{"formula": "a shorted capacitor of polar (Pca21) Hf0.5Zr0.5O2 (001) between RuAl(110) electrodes", "case": "8 cation planes thick, ordered alloy, CsCl-type RuAl strained to fit the film, abrupt single-domain model, polarization counted from cubic fluorite, with 1 O added for each outermost cation at its top interface, polarized toward the top interface", "xc": "PBEsol on r2SCAN+rVV10 geometries", "remark": "not checked against measurements", "shift of the top interface's electron barrier from the stoichiometric interface's [eV]": -0.11}